1. triclinic HgCoC$_4$N$_4$Se$_4$ (P1), P$_\text{N}$, on 1 of 8 sublattice sites: r2SCAN a-axis length 5.193 Å, lattice parameter b 7.950 Å, lattice parameter c 8.664 Å, average nearest-neighbor distance at the doped site 1.584 Å, per-atom volume change ΔV/V$_0$ 5.951 %
2. hexagonal LiNbO$_2$ (P6$_3$/mmc), Mn$_\text{Li}$, Mn doping level: 5.56%: r2SCAN a-axis length 2.906 Å, lattice parameter c 10.51 Å, avg. dopant–NN distance (6 neighbors) 2.135 Å, per-atom volume change ΔV/V$_0$ 0.842 %
3. SrScPd2Al (I-4m2): r2SCAN a-axis length 4.294 Å, lattice parameter c 11.80 Å
4. tetragonal CaTaPd$_6$ (P4/mmm), In$_\text{Pd}$ (next to 4 Ca and 8 Pd), on 1 of 24 sublattice sites: r2SCAN a-axis length 4.042 Å, lattice parameter c 7.930 Å, avg. dopant–NN distance (12 neighbors) 2.947 Å, per-atom volume change ΔV/V$_0$ 0.726 %